Computed values

Zr$_3$RuPd$_2$Al$_3$ [P-62m, hexagonal] by PBEsol => electrical resistivity at 300 K 66.1 μΩ·cm
Pb4CdSTe4 [R-3m], -1.6% biaxial strain in the (0001) plane by DD-r2SCANH => theoretical VBM–CBM gap 0.70 eV
MgGa2HfO6 [R3] by r2SCAN+D3(BJ) => lowest zone-center optical phonon frequency (negative if imaginary) 147.5 1/cm, average electronic part of the relative permittivity 3.926, n$_∞$ (orientational average) 1.981, n$_e$ − n$_o$ -0.046
GaOCl [P2$_1$/m, monoclinic] by r2SCAN+D3(BJ)-ATM+SOC => V/N 18.3 A^3/atom
ordered Al$_{0.8}$Ga$_{0.2}$N [Immm, orthorhombic], (001) biaxial strain, ε = -2.4% by HLE16 => average electronic part of the relative permittivity 5.121, n$_∞$ (orientational average) 2.263
Ga$_2$B$_3$P$_5$ [Imm2, orthorhombic] by PET-OMAD-S (machine-learned potential) => V/N 14.5 A^3/atom
Y$_4$Ga$_2$O [I4/mmm, tetragonal] by MACE-MPA-0 (machine-learned potential) => B$_0$ 71 GPa
RbCd$_2$BO$_3$Br$_2$ [R32, rhombohedral] by PBEsol (remark: doubtful: two programs disagree under PBEsol) => n$_e$ − n$_o$ 0.037
Ir4As4Se3S [R3] by mBJ => theoretical E$_g$^dir 2.231 eV
TiNiPt$_3$ [Cm, monoclinic] by r2SCAN+rVV10 => theoretical VBM–CBM gap 0.00 eV
Co3Ag2Ni3 [P3m1] by PET-OMat-S (machine-learned potential) => ΔH$_f$ 0.17 eV/atom
ordered AlP$_{0.25}$As$_{0.5}$Sb$_{0.25}$ [R3m, rhombohedral] by PET-OMAD-S (machine-learned potential) => lowest zone-center optical phonon frequency (negative if imaginary) 46.84 1/cm, lattice thermal conductivity at 300 K, averaged over x, y and z 23.86 W/m-K, phonon thermal conductivity κ$_{ph}$ in the plane normal to c at 300 K 28.87 W/m-K, mean κ$_{lat}$ of the monoisotopic crystal at T = 300 K 24.02 W/m-K
CaLiSb [I4/mmm] by r²SCAN => ΔH$_f$ -0.94 eV/atom
V$_5$Fe [Cmmm, orthorhombic] by MACE-MPA-0 (machine-learned potential) => lowest zone-center optical phonon frequency (negative if imaginary) 202.7 1/cm
Ta2NbWRu2 intermetallic [Cmmm, no. 65], -3% strain applied along the [001] axis by PBEsol => mean density of states in a window of roughly ±0.2 eV centred on E$_F$ 0.701 states/eV per atom, E$_{strain}$ 11.04 meV/atom, applied uniaxial stress (σ > 0 for tension) -7.746 GPa
BeZn$_4$Se$_3$Te$_2$ [Imm2, orthorhombic] by PET-OMat-S (machine-learned potential) => B$_0$ 52 GPa
ordered Mg$_{0.4}$Hg$_{0.6}$S$_{0.8}$Te$_{0.2}$ [R3m, rhombohedral] by BLYP+D3 => ΔH$_f$ -0.77 eV/atom
MgCd$_2$Sn$_2$Te$_5$ [I-4m2, tetragonal] by r²SCAN => ΔH$_f$ -0.40 eV/atom
InGa$_3$PBi$_3$ [Pmm2, orthorhombic] by HSE06 => lowest zone-center optical phonon frequency (negative if imaginary) 24.94 1/cm
In$_3$BNP$_3$ [Cm, monoclinic] by LAK (remark: doubtful: it includes the strain energy of another functional's geometry) => ΔH$_f$ -0.07 eV/atom
Ga3AlSbAs3 [Pmm2] by PET-OMAD-S (machine-learned potential) => lowest zone-center optical phonon frequency (negative if imaginary) 62.51 1/cm, lattice thermal conductivity at 300 K, averaged over x, y and z 20.39 W/m-K, mean κ$_{lat}$ of the monoisotopic crystal at T = 300 K 20.68 W/m-K
L12 AuPd$_3$ [Pm-3m, cubic] by HSE06 => ΔH$_f$ -0.08 eV/atom
CaF$_2$ [Pnma, orthorhombic] by r2SCAN+D3(BJ)-ATM => average electronic part of the relative permittivity 2.330, n$_∞$ (orientational average) 1.526; vs measured: CaF2 (fluorite): refractive index = 1.434 (single crystal, average index); CaF2 (fluorite, Fm-3m): electronic permittivity = 2.044 (200 K)
CuPd$_2$ [I4/mmm, tetragonal] by revTPSS => theoretical VBM–CBM gap 0.00 eV